DFT results

LAK run on TaRh (Pm-3m, no. 221) finished: reflectance at 589 nm = 27.26 %, refractive index at 589 nm = 1.514, extinction coefficient at 589 nm = 1.416, refractive index at 193 nm = 1.356, extinction coefficient at 193 nm = 3.049
DFT-LDA run on cubic inverse perovskite Ca3GeO, (001) plane strained biaxially by +2% finished: reflectance at 589 nm = 39.01 %, refractive index at 589 nm = 3.319, extinction coefficient at 589 nm = 1.764, refractive index at 193 nm = 0.809, extinction coefficient at 193 nm = 1.517
GGA-PBEsol run on NbInF3 (Pm-3m, no. 221) (remark: doubtful: a missing or small moment may come from starting with too little spin, or none) finished: reflectance at 589 nm = 51.15 %, refractive index at 589 nm = 0.554, extinction coefficient at 589 nm = 1.456, refractive index at 193 nm = 1.720, extinction coefficient at 193 nm = 0.684
GGA-PBEsol run on Mo3PtB4 (Pmmm, no. 47), uniaxial strain ε = +0.5% along [100] finished: reflectance at 589 nm = 58.89 %, refractive index at 589 nm = 3.113, extinction coefficient at 589 nm = 3.657, refractive index at 193 nm = 1.985, extinction coefficient at 193 nm = 2.175
DFT-LDA run on Sc2Cu (I4/mmm, no. 139) finished: reflectance at 589 nm = 51.85 %, refractive index at 589 nm = 1.836, extinction coefficient at 589 nm = 2.685, refractive index at 193 nm = 1.796, extinction coefficient at 193 nm = 1.980
AM05 run on Mo2Ru (I4/mmm, no. 139) finished: reflectance at 589 nm = 57.94 %, refractive index at 589 nm = 3.670, extinction coefficient at 589 nm = 3.618, refractive index at 193 nm = 0.741, extinction coefficient at 193 nm = 3.047
DFT-LDA run on Mg3YTe4 (Cmmm, no. 65), (001) plane strained biaxially by +3% finished: reflectance at 589 nm = 27.83 %, refractive index at 589 nm = 3.205, extinction coefficient at 589 nm = 0.286, refractive index at 193 nm = 1.178, extinction coefficient at 193 nm = 2.207
GGA-PBEsol run on Hg3BiI3 (Pm, no. 6), uniaxial strain ε = -4.5% along [010] finished: reflectance at 589 nm = 35.68 %, refractive index at 589 nm = 3.288, refractive index at 193 nm = 1.447, extinction coefficient at 193 nm = 1.682
r²SCAN run on SmIr3B (Pm-3m, no. 221) finished: reflectance at 589 nm = 48.59 %, refractive index at 589 nm = 3.675, extinction coefficient at 589 nm = 2.595, refractive index at 193 nm = 1.832, extinction coefficient at 193 nm = 2.422
vdW-DF2 run on Pt3C (P6322, no. 182) finished: reflectance at 589 nm = 51.15 %, refractive index at 589 nm = 2.994, extinction coefficient at 589 nm = 2.927, refractive index at 193 nm = 1.367, extinction coefficient at 193 nm = 2.012
r²SCAN run on PbGe2Si5 (Pmm2, no. 25), at a pressure of 4 GPa finished: reflectance at 589 nm = 42.45 %, refractive index at 193 nm = 0.982, extinction coefficient at 193 nm = 2.756
r²SCAN run on Hf2C (Pnma, no. 62) finished: reflectance at 589 nm = 38.94 %, refractive index at 589 nm = 2.471, extinction coefficient at 589 nm = 2.034, refractive index at 193 nm = 2.034, extinction coefficient at 193 nm = 1.631
GGA-PBEsol run on Sc2Ag5 (I4/mmm, no. 139) finished: reflectance at 589 nm = 64.09 %, refractive index at 589 nm = 2.045, extinction coefficient at 589 nm = 3.675, refractive index at 193 nm = 1.160, extinction coefficient at 193 nm = 1.556
r²SCAN run on Nb4GaC2P (P-6m2, no. 187) finished: reflectance at 589 nm = 48.41 %, refractive index at 589 nm = 3.694, extinction coefficient at 589 nm = 2.571, refractive index at 193 nm = 2.255, extinction coefficient at 193 nm = 2.408
HSE06+BSE run on SrPdH6 (R-3m, no. 166), in the unit cell of SrNiH6 finished: reflectance at 589 nm = 23.70 %, refractive index at 589 nm = 2.897